compound  system  functional  remark  Ga 1s BE shift (initial state only) vs. mean Ga BE of the defect-free film [eV]  initial-state Ga 1s core-level binding energy shift relative to the same atom in the defect-free structure [eV]
non-crystalline In-Ga oxide of metal composition In:Ga = 1:5  Ga atom (bonded to 4 O; 3.05 Å from the defect) at interstitial H (charge -1; as a hydroxyl; nearest metals Ga at 2.4 Å, Ga at 2.5 Å, In at 2.6 Å, Ga at 3.0 Å and Ga at 3.1 Å)  r2SCAN meta-GGA  not checked against measurements; a learned potential made the glass; metals trap two of the electrons, and in HSE06 such forms are almost never as stable as charge +1; without the cell's charged background, about 0.2 eV higher per unit of positive charge; with the core hole its sign may differ  0.14  0.09